compound, system, functional, remark, result
"rearranged form of amorphous SiO2 with OH, then modified (added HCl: 2.8 per nm²)", "recoil ejection of Cl from the surface, kick along the outward normal to the Cl atom, which has no covalent bonds to the surface and lies 0.25 Å below the highest atom, 1.45 nm² cell at 0 K, one trajectory after a recoil of 1.915 eV, the departing fragment being the kicked atoms with any ligands that hung on them, less any that have broken away", r²SCAN molecular dynamics, "may be off, as the trajectory didn't conserve energy well; a learned potential made the glass", kinetic energy of the departing fragment along the normal (at 185.8 fs) 0.27 eV; kinetic energy of the departing fragment along the normal (at 233.8 fs) 0.15 eV
bilayer of GaSe-type Ga2SSe (Se-Ga-Ga-S from the bottom) on ZrS2 sliding from AbC AccA to AbC BaaB stacking, "sites lettered from the bottom, anions in capitals, strained to a common lattice", optB86b-vdW, not checked against measurements, lattice constant 3.669 Å; change in the electrostatic potential step (vacuum above minus below) -86.5 mV; switchable 2D polarization (half the magnitude of the change in the vertical dipole per area) 0.383 pC/m